gas-phase dissociation SiF3(dmae)⁺ (rearranged) → SiF2(dmae)⁺ + F, dmae: 2-dimethylaminoethoxo by ωB97M-V//ωB97X-D3(BJ) (remark: not checked against measurements) -> ΔE_diss(0 K) 3.52 eV
RhSi (Pnma, #62), H(i) center by RPBE (remark: not checked against measurements) -> ΔEf relative to the most stable H site (Rh-rich limit set by E_f = 0 for a native defect) 0.53 eV, ΔEf relative to the most stable H site (Si-rich limit set by E_f = 0 for a native defect) 0.00 eV, relative formation energy of H (most stable site = 0) at chemical potentials midway between the two limits 0.00 eV
vacuum-separated HfO2 (112) slab containing 8 cation planes and constructed from the tetragonal structure (space group P42/nmc), indexed with a = 3.6 Å, b = 3.6 Å, c = 5.2 Å, O adatoms in a peroxo configuration, 3 per 36 Å² cell on each face by r2SCAN+rVV10 (remark: the same calculation in HSE06 missed its lab check; it may have no barrier to the lower form; only metastable; the k-mesh can miss a band edge) -> average bulk-referenced IP of the two surfaces 8.70 eV
diamond cubic Si, vanadium interstitial defect, charge 0, spin 5/2, about Td symmetry, nucleus: Si with 4 Si at 2.35 to 2.36 Å, 5.95 Å from the atom with the most spin, mean of 12 alike by DFT-HSE06 (remark: the ground state is unsure) -> Voronoi spin population of the atom 0.013 electrons, s contribution to the site's PAW-sphere spin magnetisation 0.002 electrons, net p-electron spin within the atom's projector augmented-wave sphere 0.002 electrons
α-Al2O3 (R-3c, #167), H(i)–Ge(Al) pair, defect charge -1, electron spin 1/2, point symmetry ~C3 by DFT-HSE06 -> total aluminum spin population 0.01 electrons, total germanium spin population 0.47 electrons, total hydrogen spin population 0.06 electrons, total oxygen spin population 0.46 electrons
Ir/W(110) (single adatom, 1.5% biaxial compression) by transition-state theory on RPBE with r2SCAN+rVV10's prefactor (remark: not checked against measurements) -> adatom hop rate per path along the easy diffusion direction at 25 °C 0.0037 s⁻¹, adatom hop rate per path along the easy diffusion direction at 100 °C 3.0 s⁻¹, adatom hop rate per path along the easy diffusion direction at 250 °C 6400 s⁻¹, adatom hop rate per path along the easy diffusion direction at 400 °C 440000 s⁻¹
reduced-density amorphous InGaZnO4 (ρ = 4.75 g cm⁻³), Zn atom (bonded to 4 O; 2.76 Å from the defect) at interstitial H (charge +1; as a hydroxyl; nearest metals Zn at 2.4 Å, In at 2.5 Å, Zn at 2.8 Å, Zn at 2.9 Å and Ga at 3.2 Å) by DFT-r2SCAN (remark: not checked against measurements; a learned potential made the glass; includes a lasting rearrangement of the glass; without the cell's charged background, about 0.2 eV higher per unit of positive charge; with the core hole its sign may differ) -> initial-state contribution to the Zn 1s binding energy shift from the average over Zn atoms in the defect-free film -0.21 eV, Zn 1s binding energy shift without final-state effects, relative to the same atom in the absence of the defect 0.20 eV
cation-codoped polar orthorhombic HfO2 containing Ca (6.25% of cation sites) and Mo (6.25% of cation sites), zero pressure, single Hf28Ca2Mo2O64 SQS realization, lowest switching path found with all atoms free to move independently, 32 f.u. by DFT-PBEsol (remark: not checked against measurements; the saddle is unconfirmed) -> activation barrier for ferroelectric switching 26.9 meV per formula unit
the gas-phase dissociation CoCp(CO)(NH3) → CoCp(NH3) + CO by B2GP-PLYP-D3(BJ)//ωB97X-D3(BJ) (remark: not checked against measurements; a ground state's spin is unsure; spin-contaminated) -> bond dissociation energy (BDE) at 0 K 0.54 eV
the first intermediate in the aqueous cleavage of the Si-N bond of Si(NH2)3-N(SiH3)2 (a cluster model of silicon nitride) by H2PO4⁻, 3 further explicit waters, etchant at 1 mol/L, associative path; at this point: adduct by B3LYP-D4/C-PCM -> Si-N bond distance (bond to the leaving group) 1.819 Å, interatomic distance between Si and O in the new bond 1.695 Å, ∠(new bond, bond to LG) 91 °
AlN(0001) with 0.75 ML NH2 and 0.25 ML NH3 on the top-layer Al atoms, band of the N-H stretch of hydrogen-bonded NH2 bonded to Al (3 modes per cell), slab model with a cell area of 1.0 nm² by DFT-PBEsol (remark: not checked against measurements; the slab has an unscreened polarization field) -> out-of-plane IR intensity per cell 0.1 km/mol
NiSi (Pnma), interstitial He, most stable site, He next to 4 Si and 6 Ni, He taken from He gas by DFT-r2SCAN (remark: not checked against measurements) -> heat of solution without zero-point correction 3.97 eV, zero-point-corrected energy of solution ΔE_sol 4.10 eV